Computed values

- bare ruthenium(0001), bis(cyclopentadienyl)ruthenium adsorbed on a full inhibitor layer of 3-hexyne (bound by hexyne → C6H9* + ½ H2; 3.2 per nm²), simulation cell cross-section 1.57 nm²: transition-state theory on rev-vdW-DF2//r²SCAN+rVV10 (remark: not checked against measurements; with estimated vibrations) activation energy of non-dissociative desorption at 250 °C (Arrhenius) 0.46 eV, log10 of the rate constant for non-dissociative desorption in s⁻¹ at 150 °C 10.8, log10 of the rate constant for non-dissociative desorption in s⁻¹ at 250 °C 11.9, log10 of the rate constant for non-dissociative desorption in s⁻¹ at 350 °C 12.6
- amorphous SiO₂ with 4.1 OH per 100 Å² of surface, RuO4 adsorbed on a full inhibitor layer of benzotriazole (bound by benzotriazole + OH* → C6H4N3* + H2O; 2.1 per nm²), less one molecule per cell,, simulation cell cross-section 1.45 nm²: transition-state theory on HSE06-D3(BJ)//r²SCAN+rVV10 (remark: not checked against measurements; one patch of a glass that a learned potential made; the reference layer relaxed to a lower form; the slab has a lower form; with estimated vibrations) activation energy of non-dissociative desorption at 250 °C (Arrhenius) 0.42 eV, log10 of the rate constant for non-dissociative desorption in s⁻¹ at 150 °C 10.3, log10 of the rate constant for non-dissociative desorption in s⁻¹ at 250 °C 11.3, log10 of the rate constant for non-dissociative desorption in s⁻¹ at 350 °C 12.0
- amorphous Al₂O₃ with 7.2 OH per 100 Å² of surface, bis(tert-butylimido)bis(dimethylamido)molybdenum adsorbed, simulation cell cross-section 2.22 nm²: transition-state theory on r²SCAN+rVV10 (remark: not checked against measurements; includes a surface proton's move; one patch of a glass that a learned potential made; the slab has a lower form) activation energy of non-dissociative desorption at 250 °C (Arrhenius) 1.69 eV, log10 of the pre-exponential factor for molecular desorption in s⁻¹ at 250 °C 24.6, log10 of the rate constant for non-dissociative desorption in s⁻¹ at 150 °C 4.5, log10 of the rate constant for non-dissociative desorption in s⁻¹ at 250 °C 8.3, log10 of the rate constant for non-dissociative desorption in s⁻¹ at 350 °C 10.9, log10 of the rate constant for non-dissociative desorption in s⁻¹ at 450 °C 12.8
- amorphous Si3N4 with 4.3 NH2 and 4.3 NH per nm², Hf(NO3)4 adsorbed on a full inhibitor layer of acetic acid (bound by AcOH + NH2* → C2H3O2* + NH3; 4.3 per nm²), less one molecule per cell,, 1.16 nm² cell: transition-state theory on r²SCAN+rVV10 (remark: not checked against measurements; one patch of a glass that a learned potential made; the slab has a lower form; with estimated vibrations) activation energy of non-dissociative desorption at 250 °C (Arrhenius) 1.44 eV, log10 of the pre-exponential factor for molecular desorption in s⁻¹ at 250 °C 20.4, log10 of the rate constant for non-dissociative desorption in s⁻¹ at 150 °C 3.2, log10 of the rate constant for non-dissociative desorption in s⁻¹ at 250 °C 6.5, log10 of the rate constant for non-dissociative desorption in s⁻¹ at 350 °C 8.7
- bare tungsten(110), Mo(CO)6 adsorbed on a full inhibitor layer of (dimethylamino)trimethylsilane (bound by SiMe3(NMe2) → SiC5H14N* + ½ H2; 2.0 per nm²), simulation cell cross-section 1.48 nm²: transition-state theory on optB88-vdW//r²SCAN+rVV10 (remark: not checked against measurements; it binds more strongly between the inhibitors; with estimated vibrations) activation energy of non-dissociative desorption at 250 °C (Arrhenius) 0.50 eV, log10 of the rate constant for non-dissociative desorption in s⁻¹ at 150 °C 10.5, log10 of the rate constant for non-dissociative desorption in s⁻¹ at 250 °C 11.6, log10 of the rate constant for non-dissociative desorption in s⁻¹ at 350 °C 12.4
- AlN(0001), with NH2 on three in four of the top Al atoms and NH3 on the rest, trimethoxy(propyl)silane adsorbed, 1.00 nm² cell: transition-state theory on optB88-vdW//r²SCAN+rVV10 (remark: not checked against measurements; the polar slab has an unscreened field) activation energy of non-dissociative desorption at 250 °C (Arrhenius) 0.89 eV, log10 of the rate constant for non-dissociative desorption in s⁻¹ at 150 °C 7.6, log10 of the rate constant for non-dissociative desorption in s⁻¹ at 250 °C 9.6, log10 of the rate constant for non-dissociative desorption in s⁻¹ at 350 °C 11.0, log10 of the rate constant for non-dissociative desorption in s⁻¹ at 450 °C 11.9
- bare molybdenum(110), bis(ethylcyclopentadienyl)ruthenium adsorbed on a full inhibitor layer of butanal (bound by butanal → C4H7O* + ½ H2; 5.9 per nm²), less one molecule per cell,, simulation cell cross-section 1.54 nm²: transition-state theory on r²SCAN+rVV10 (remark: not checked against measurements; with estimated vibrations) activation energy of non-dissociative desorption at 250 °C (Arrhenius) 0.59 eV, log10 of the pre-exponential factor for molecular desorption in s⁻¹ at 250 °C 18.2, log10 of the rate constant for non-dissociative desorption in s⁻¹ at 150 °C 11.2, log10 of the rate constant for non-dissociative desorption in s⁻¹ at 250 °C 12.6
- amorphous HfO₂ with 6.7 OH per 100 Å² of surface, tricarbonyl(trimethylenemethane)ruthenium adsorbed on a full inhibitor layer of acetic acid (bound by AcOH + OH* → C2H3O2* + H2O; 6.7 per nm²), simulation cell cross-section 1.19 nm²: transition-state theory on HSE06-D3(BJ)//r²SCAN+rVV10 (remark: not checked against measurements; one patch of a glass that a learned potential made; with estimated vibrations) activation energy of non-dissociative desorption at 250 °C (Arrhenius) 0.53 eV, log10 of the rate constant for non-dissociative desorption in s⁻¹ at 150 °C 11.2, log10 of the rate constant for non-dissociative desorption in s⁻¹ at 250 °C 12.4
- amorphous TiO₂ with 4.1 OH per 100 Å² of surface, (ethylcyclopentadienyl)(pyrrolyl)ruthenium adsorbed, simulation cell cross-section 1.46 nm²: transition-state theory on HSE06-D3(BJ)//r²SCAN+rVV10 (remark: not checked against measurements; one patch of a glass that a learned potential made) activation energy of non-dissociative desorption at 250 °C (Arrhenius) 1.78 eV, log10 of the rate constant for non-dissociative desorption in s⁻¹ at 150 °C -2.3, log10 of the rate constant for non-dissociative desorption in s⁻¹ at 250 °C 1.8, log10 of the rate constant for non-dissociative desorption in s⁻¹ at 350 °C 4.5, log10 of the rate constant for non-dissociative desorption in s⁻¹ at 450 °C 6.5
- bare copper(111), (cyclopentadienyl)tris(dimethylamido)hafnium adsorbed on a full inhibitor layer of iodoethane (bound by EtI → C2H5* + I*; 2.7 per nm²), less one molecule per cell,, simulation cell cross-section 1.48 nm²: transition-state theory on optB88-vdW//r²SCAN+rVV10 (remark: not checked against measurements; with estimated vibrations) activation energy of non-dissociative desorption at 250 °C (Arrhenius) 1.13 eV, log10 of the rate constant for non-dissociative desorption in s⁻¹ at 150 °C 5.6, log10 of the rate constant for non-dissociative desorption in s⁻¹ at 250 °C 8.2, log10 of the rate constant for non-dissociative desorption in s⁻¹ at 350 °C 10.0